Computed values

Formula & Space group & Theory & Remark & Result \\
\hline
trigonal CdHg₃Zn₂Te₆ & P3m1 & DFT-r2SCAN & doubtful: the gap is so narrow that the bands may be inverted & hole mass (harmonic mean over directions) 0.077 m_e \\
monoclinic Cs₃K₃Br₂ClI₃ & Cm & DFT-r2SCAN & doubtful & hole mass (harmonic mean over directions) 1.669 m_e \\
Mg2Sn2P3As & C2 & mBJ & - & hole mass (harmonic mean over directions) 0.365 m_e \\
Ir2P2TeS & P21 & r2SCAN+D3(BJ)-ATM & - & hole mass (harmonic mean over directions) 0.505 m_e; highest zone-centre vibration of the computed cell 431.4 cm⁻¹; energy of mixing from IrPTe and IrPS in the P213 structure 92.35 meV/atom \\
tetragonal Na₂InGaSe₄ & I4̄ & DFT-r2SCAN & - & hole mass (harmonic mean over directions) 0.557 m_e \\
trigonal RbPbIrH₆ & P3m1 & DFT-PBEsol & - & hole mass (harmonic mean over directions) 1.482 m_e; shear modulus (Hill average) 9.94 GPa; Young's modulus (Hill average) 25.43 GPa; elastic constant C11 52.27 GPa; elastic constant C12 20.42 GPa \\
Sr3Sc2Cu2O5Se2 & I4/mmm & DFT-PBEsol & - & hole mass (harmonic mean over directions) 0.779 m_e; shear modulus (Hill average) 35.73 GPa; Young's modulus (Hill average) 95.40 GPa; elastic constant C11 181.1 GPa; elastic constant C12 94.60 GPa \\
monoclinic CsAgO₂ & C2/c & HSEsol+SOC & doubtful & hole mass (harmonic mean over directions) 2.933 m_e \\
trigonal CaZn₅Te₆ & P3m1 & DFT-r2SCAN & - & hole mass (harmonic mean over directions) 0.407 m_e \\
rhombohedral Mg₄ZnTe₅ & R3m & DFT-PBEsol & - & hole mass (harmonic mean over directions) 0.355 m_e; shear modulus (Hill average) 13.00 GPa; Young's modulus (Hill average) 35.04 GPa; elastic constant C11 58.58 GPa; elastic constant C12 28.60 GPa \\
tetragonal LaNaOTe & P4/nmm & BEEF-vdW & doubtful & hole mass (harmonic mean over directions) 0.694 m_e \\
ThOHCl & R-3m & r2SCAN+D3(BJ) & - & hole mass (harmonic mean over directions) 0.938 m_e \\
tetragonal CsCuI₂ & P4/nmm & MS0 & - & hole mass (harmonic mean over directions) 0.704 m_e \\
Li2HgSiSe4 & I-42m & DFT-r2SCAN & - & hole mass (harmonic mean over directions) 1.314 m_e \\
trigonal K₆OTe₂ & P3̄m1 & DFT-PBEsol & - & hole mass (harmonic mean over directions) 1.025 m_e; shear modulus (Hill average) 11.10 GPa; Young's modulus (Hill average) 27.59 GPa; elastic constant C11 33.55 GPa; elastic constant C12 8.64 GPa \\
orthorhombic Al₃TaO₇ & C222₁ & EV93 & doubtful & hole mass (harmonic mean over directions) 2.069 m_e \\
cubic NaLaOsH₆ & F4̄3m & DFT-r2SCAN & - & hole mass (harmonic mean over directions) 2.643 m_e \\
ZrPt2S6 & C2/m & HSE06+D3(BJ) & doubtful & hole mass (harmonic mean over directions) 0.856 m_e \\
orthorhombic Ga₅NP₃As & Imm2 & DFT (LDA) & - & hole mass (harmonic mean over directions) 0.144 m_e \\
SrCaAg2P2 & P-3m1 & DFT-PBEsol & doubtful: the gap is so narrow that the bands may be inverted & hole mass (harmonic mean over directions) 0.072 m_e \\
monoclinic Au₂GeS₃ & Cc & optB88-vdW & - & hole mass (harmonic mean over directions) 0.401 m_e \\
MgCdZn2S4 & P-42m & HLE17 & - & hole mass (harmonic mean over directions) 0.597 m_e \\
monoclinic Sr₄YSc₇O₁₆ & Pm & r2SCAN+D3(BJ)-ATM & - & hole mass (harmonic mean over directions) 2.080 m_e \\
Al2AsSb & R3m & vdW-DF-cx & - & hole mass (harmonic mean over directions) 0.203 m_e \\